Simulation summary

Calculations on Mg-site Be (4-fold site) in Mg3Nb6O11 in P-3m1 (1 in every 9 substituted) with MACE-MPA-0 (machine-learned potential) yield a substitution energy of 1.27 eV.